compound	symmetry	functional	result	experiment
SbOF$_3$	Immm	r²SCAN+rVV10	in-plane electron effective mass 0.44 m₀; electron DOS mass m$_{de}$ 0.56 m₀; effective conduction band density of states (300 K) 1.1e+19 cm^-3; hole effective mass 5.6 m₀; hole effective mass parallel to the layers 3.8 m₀; effective hole mass for density of states calculations 24 m₀	-
BaTe$_2$F$_{10}$	C2/c	r²SCAN+rVV10	in-plane electron effective mass 1.2 m₀; electron DOS mass m$_{de}$ 2.2 m₀; effective conduction band density of states (300 K) 8e+19 cm^-3; splitting between the lowest and second-lowest conduction bands 0.19 eV; hole effective mass 3.4 m₀; hole effective mass parallel to the layers 4.1 m₀	-
Mn$_5$PbBr$_{12}$	C2/m	r²SCAN+U+rVV10	in-plane electron effective mass 1.2 m₀; electron DOS mass m$_{de}$ 3.8 m₀; effective conduction band density of states (300 K) 1.8e+20 cm^-3; energy separation to the next conduction band of the same spin 0.00 eV; energy offset to the CBM of the other spin channel 0.36 eV; hole effective mass 3.2 m₀	-
TiMgI$_4$	P2/m	r²SCAN+U+rVV10	in-plane electron effective mass 4.6 m₀; electron DOS mass m$_{de}$ 3.5 m₀; effective conduction band density of states (300 K) 1.7e+20 cm^-3; energy separation to the next conduction band of the same spin 0.43 eV; hole effective mass 3.1 m₀; hole effective mass parallel to the layers 2.1 m₀	-
Eu(NH₃)₂(BH₄)₂	No. 60	r²SCAN+rVV10	in-plane electron effective mass 0.66 m₀; electron DOS mass m$_{de}$ 0.45 m₀; effective conduction band density of states (300 K) 7.5e+18 cm^-3; energy separation to the next conduction band of the same spin 0.32 eV; energy offset to the CBM of the other spin channel 0.11 eV; effective hole mass for density of states calculations 22 m₀	-
C$_8$H$_6$CuN$_3$	P2$_1$/c	r²SCAN+rVV10	in-plane electron effective mass 3.8 m₀; electron DOS mass m$_{de}$ 3.4 m₀; effective conduction band density of states (300 K) 1.6e+20 cm^-3; splitting between the lowest and second-lowest conduction bands 0.03 eV; hole effective mass 6.2 m₀; hole effective mass parallel to the layers 4.3 m₀	-
NaSbP$_2$S$_6$	P2$_1$/c	r2SCAN	in-plane electron effective mass 0.89 m₀; electron DOS mass m$_{de}$ 2.4 m₀; effective conduction band density of states (300 K) 9.1e+19 cm^-3; splitting between the lowest and second-lowest conduction bands 0.05 eV; hole effective mass 2.3 m₀; hole effective mass parallel to the layers 2.0 m₀	-
VIBr	P2$_1$/m	r²SCAN+U+rVV10	in-plane electron effective mass 2.3 m₀; electron DOS mass m$_{de}$ 6.6 m₀; effective conduction band density of states (300 K) 4.2e+20 cm^-3; energy separation to the next conduction band of the same spin 0.00 eV; hole effective mass 11 m₀; hole effective mass parallel to the layers 7.3 m₀	-
ZrHf$_2$Se$_6$	C2/m	r²SCAN+rVV10	in-plane electron effective mass 0.35 m₀; electron DOS mass m$_{de}$ 1.1 m₀; effective conduction band density of states (300 K) 2.9e+19 cm^-3; splitting between the lowest and second-lowest conduction bands 0.28 eV; hole effective mass 0.36 m₀; hole effective mass parallel to the layers 0.26 m₀	-
Zn(IO3)(OH)	Cc	r²SCAN+rVV10	in-plane electron effective mass 1.3 m₀; electron DOS mass m$_{de}$ 2.0 m₀; effective conduction band density of states (300 K) 6.9e+19 cm^-3; splitting between the lowest and second-lowest conduction bands 0.34 eV; hole effective mass 2.1 m₀; hole effective mass parallel to the layers 1.9 m₀	-
MgMnBr4	P2/m	r²SCAN+U+rVV10	in-plane electron effective mass 1.4 m₀; electron DOS mass m$_{de}$ 5.4 m₀; effective conduction band density of states (300 K) 3.1e+20 cm^-3; energy separation to the next conduction band of the same spin 0.47 eV; hole effective mass 1.7 m₀; hole effective mass parallel to the layers 1.2 m₀	-
Pb2MgO2Cl2	C2/m	r²SCAN+rVV10	in-plane electron effective mass 0.35 m₀; electron DOS mass m$_{de}$ 0.76 m₀; effective conduction band density of states (300 K) 1.7e+19 cm^-3; splitting between the lowest and second-lowest conduction bands 0.67 eV; hole effective mass 2.4 m₀; hole effective mass parallel to the layers 3.4 m₀	-
WNaF$_6$	P-1	r²SCAN+U+rVV10	in-plane electron effective mass 25 m₀; electron DOS mass m$_{de}$ 20 m₀; effective conduction band density of states (300 K) 2.3e+21 cm^-3; energy separation to the next conduction band of the same spin 0.00 eV; hole effective mass 49 m₀; hole effective mass parallel to the layers 37 m₀	-
AuSbSe	Pca2$_1$	r²SCAN+rVV10	in-plane electron effective mass 0.25 m₀; electron DOS mass m$_{de}$ 0.43 m₀; effective conduction band density of states (300 K) 7.1e+18 cm^-3; splitting between the lowest and second-lowest conduction bands 0.42 eV; hole effective mass 0.55 m₀; hole effective mass parallel to the layers 0.78 m₀	-
OsBr$_6$F$_2$	P2$_1$/c	r²SCAN+rVV10	in-plane electron effective mass 1.4 m₀; electron DOS mass m$_{de}$ 3.5 m₀; effective conduction band density of states (300 K) 1.7e+20 cm^-3; energy separation to the next conduction band of the same spin 0.16 eV; hole effective mass 2.0 m₀; hole effective mass parallel to the layers 1.4 m₀	-
C$_8$H$_5$KO$_4$	Pca2$_1$	r²SCAN+rVV10	in-plane electron effective mass 3.8 m₀; electron DOS mass m$_{de}$ 8.8 m₀; effective conduction band density of states (300 K) 6.6e+20 cm^-3; splitting between the lowest and second-lowest conduction bands 0.00 eV; hole effective mass 15 m₀; hole effective mass parallel to the layers 11 m₀	-
ReTl$_2$Br$_6$	P-1	r²SCAN+rVV10	in-plane electron effective mass 1.4 m₀; electron DOS mass m$_{de}$ 3.7 m₀; effective conduction band density of states (300 K) 1.8e+20 cm^-3; energy separation to the next conduction band of the same spin 0.03 eV; hole effective mass 3.2 m₀; hole effective mass parallel to the layers 2.3 m₀	-
PdCu$_2$F$_8$	C2/m	r²SCAN+rVV10	in-plane electron effective mass 5.0 m₀; electron DOS mass m$_{de}$ 5.9 m₀; effective conduction band density of states (300 K) 3.6e+20 cm^-3; energy separation to the next conduction band of the same spin 0.07 eV; effective hole mass for density of states calculations 34 m₀; effective density of states in the valence band at 300 K 4.9e+21 cm^-3	-
FePtCl6	C2/c	r²SCAN+U+rVV10	in-plane electron effective mass 7.0 m₀; electron DOS mass m$_{de}$ 9.4 m₀; effective conduction band density of states (300 K) 7.2e+20 cm^-3; energy separation to the next conduction band of the same spin 0.00 eV; hole effective mass 45 m₀; hole effective mass parallel to the layers 31 m₀	-
HgSe	Pnma	r²SCAN+rVV10	in-plane electron effective mass 0.11 m₀; electron DOS mass m$_{de}$ 0.23 m₀; effective conduction band density of states (300 K) 2.8e+18 cm^-3; splitting between the lowest and second-lowest conduction bands 1.37 eV; hole effective mass 0.24 m₀; hole effective mass parallel to the layers 0.16 m₀	HgSe (zinc blende, F-43m): hole mass = 0.78 m_e (single value)
LiPH$_2$Se$_2$	C2/m	r²SCAN+rVV10	in-plane electron effective mass 0.39 m₀; electron DOS mass m$_{de}$ 0.63 m₀; effective conduction band density of states (300 K) 1.3e+19 cm^-3; splitting between the lowest and second-lowest conduction bands 1.12 eV; hole effective mass 0.99 m₀; hole effective mass parallel to the layers 0.78 m₀	-
NiClF$_3$	P1	r²SCAN+U+rVV10	in-plane electron effective mass 16 m₀; electron DOS mass m$_{de}$ 12 m₀; effective conduction band density of states (300 K) 1e+21 cm^-3; energy separation to the next conduction band of the same spin 0.72 eV; hole effective mass 11 m₀; hole effective mass parallel to the layers 17 m₀	-
CdCaI$_4$	C2/m	r²SCAN+rVV10	in-plane electron effective mass 0.46 m₀; electron DOS mass m$_{de}$ 1.2 m₀; effective conduction band density of states (300 K) 3.4e+19 cm^-3; splitting between the lowest and second-lowest conduction bands 1.54 eV; hole effective mass 1.5 m₀; hole effective mass parallel to the layers 3.6 m₀	-
AgAsS$_2$	P2$_1$/c	r²SCAN+rVV10	in-plane electron effective mass 0.31 m₀; electron DOS mass m$_{de}$ 0.36 m₀; effective conduction band density of states (300 K) 5.3e+18 cm^-3; splitting between the lowest and second-lowest conduction bands 0.88 eV; hole effective mass 0.85 m₀; hole effective mass parallel to the layers 0.69 m₀	-